Computed values

According to DFT-r2SCAN, Ga3La2Sc [P4/mmm] has a B_0 of 63 GPa.
At the DFT-PBEsol level, CoTiNi2N [P4/mmm] (remark: doubtful) shows a B_0 of 232 GPa.
According to DFT-PBEsol, Pt3PdZr4Ge4 [P-43m] has a B_0 of 155 GPa.
At the rVV10 level, Hf3S4Se2 [Cm] shows a B_0 of 38 GPa.
According to rVV10, ReLi2Br2Cl4 [P-1] (remark: not the ground state) has a B_0 of 19 GPa.
According to MACE-MPA-0 (machine-learned potential), BiHgRbBr6 [P312] has a B_0 of 9 GPa.
According to PET-MAD-S 1.6 (machine-learned potential), Ta3W2Ti [P3m1] has a B_0 of 164 GPa.
At the PET-OMat-S (machine-learned potential) level, Hg3Mn5S8 [P3m1] (remark: not the ground state) shows a B_0 of 56 GPa.
At the vdW-DF level, Mg2AsH [R-3m] shows a B_0 of 41 GPa.
At the DFT-PBEsol level, GaAuO2 [R-3m] shows a B_0 of 175 GPa.
At the DFT-PBEsol level, Zr3PdZn2 [P4mm] shows a B_0 of 124 GPa.
According to DFT-PBEsol, Cu3BiSe4 [I-42m] has a B_0 of 68 GPa.
According to SevenNet-0 (machine-learned potential), Ag2SrO2 [P-3m1] has a B_0 of 86 GPa.
At the DFT-PBEsol level, Ga5Sb3Se3 [Pmm2] shows a B_0 of 34 GPa.
According to DFT-PBEsol, GaZn2AlSr [Imm2] has a B_0 of 62 GPa.
According to DFT-PBEsol, Ti5Ir [Cmmm] has a B_0 of 147 GPa.
According to DFT-PBEsol, PbMn3 [P4mm] has a B_0 of 107 GPa.
According to PET-OMat-S (machine-learned potential), PtIrMo4Nb2 [Pmmm] has a B_0 of 238 GPa.
According to DFT-PBEsol, CuNb4 [Fmmm] has a B_0 of 179 GPa.
At the PET-MAD-S 1.6 (machine-learned potential) level, TiNbSi [I4/mmm] shows a B_0 of 161 GPa.
At the DFT-HSE06 level, Au5V [P4/mmm] (remark: not the ground state; doubtful) shows a B_0 of 156 GPa.
At the DFT-PBEsol level, Sc3Mg5 [I4/mmm] shows a B_0 of 48 GPa.
At the DFT-HSE06 level, CaMgScIn [F-43m] shows a B_0 of 46 GPa.
At the PET-OMAD-S (machine-learned potential) level, Al4N3P [Pm] shows a B_0 of 152 GPa.
According to MACE-MPA-0 (machine-learned potential), Al3NiPtCo [P4mm] has a B_0 of 187 GPa.
At the DFT-PBEsol level, In3AuCu2Ni3Pd3 [P-1] shows a B_0 of 165 GPa.
At the DFT-PBEsol level, Sr5TeS3Se [Cm] shows a B_0 of 46 GPa.
At the DFT (LDA) level, Ga4NAs2Sb [I-4] shows a B_0 of 84 GPa.
At the MACE-MPA-0 (machine-learned potential) level, Al2Co2Ge [P-3m1] shows a B_0 of 166 GPa.
At the DFT-PBEsol level, Sr2MnTeO6 [Fm-3m] (remark: not the ground state) shows a B_0 of 140 GPa.
At the PET-OMAD-S (machine-learned potential) level, MgMoCu2 [P4/mmm] shows a B_0 of 134 GPa.
At the DFT-PBEsol level, Ba2F5 [Ibam] shows a B_0 of 62 GPa.